film of HfO2 on nitrided-SiO2/Si(001), O atom (bonded to 2 Si at 1.62 to 1.72 Å with an angle of 151°; 1.7 Å from the defect's centre; 0.2 Å into the amorphous SiO2 from the Si/SiO2 interface at the channel's upper face) at a Si dangling bond (backed by two Si and one O) (charge -1; at the Si/SiO2 interface at the channel's upper face) in a stack / HSE06 (remark: one small model of the interface) / ground-state IAO charge of O -0.89 e
W adatom on free-standing monolayer 2H-WS2 / rev-vdW-DF2 / charge state with the lowest formation energy at midgap E_F 0.00 e
orthorhombic PZO, Er incorporated on the Zr sublattice (ErZr), with the pure elements as reservoirs / HSE06 (remark: a hybrid suits this metal reservoir poorly; the guest's 4f shell is frozen; not checked against measurements) / formation energy (E_F = E_g/2) 1.08 eV / ground-state defect charge for E_F − E_V = E_g/2 -1 e / defect formation energy ΔH_D,q (q = -1, E_F = E_V) 3.02 eV
intermediate complex in the ligand exchange In(CH3)3 + AlI3 → In(CH3)2I + Al(CH3)I2 in the gas phase, singlet, with both the old and the new bonds, off the path / PW6B95-D3(BJ)//ωB97X-D3(BJ) (remark: not checked against measurements) / enthalpy relative to the separated reactants at 298 K -123.8 kJ/mol